We ran PBE+D3(BJ) on the point defect Pb_In (site 2 of 2) in ε-InSe in P-6m2, #187 (biaxial ε∥ = +1.5% on (0001), doping level 1/16) (remark: doubtful: the moment doesn't fit the electron count, so bands are partly filled on this k-mesh) and found that its total spin magnetic moment of the cell is 0.733 Bohr magnetons and its largest on-site spin moment is 0.067 Bohr magnetons.

We ran PBEsol on the point defect C_N (next to 2 In, 2 Sc and 2 Y) in yttrium scandium indium nitride YSc2InN4 in Pmmm, #47 (sublattice concentration 1/16) (remark: doubtful: the moment doesn't fit the electron count, so bands are partly filled on this k-mesh) and found that its total spin magnetic moment of the cell is 0.606 Bohr magnetons and its largest on-site spin moment is 0.173 Bohr magnetons.

We ran HSEsol on the point defect Fe_W (site 1 of 4) in ordered WS1.75Se0.25 in P3m1, #156 (sublattice concentration 1/16) and found that its total spin magnetic moment of the cell is 2 Bohr magnetons and its largest on-site spin moment is 2.915 Bohr magnetons.

When the point defect Vac_Ga[0] (site 2 of 2) in ordered In0.5Ga0.5N in P3m1, #156 (cell size N_atoms = 32) is calculated with PBEsol+D3(BJ) (remark: doubtful: the moment doesn't fit the electron count, so bands are partly filled on this k-mesh), the total spin magnetic moment of the cell is 2.829 Bohr magnetons and the largest on-site spin moment is 0.244 Bohr magnetons.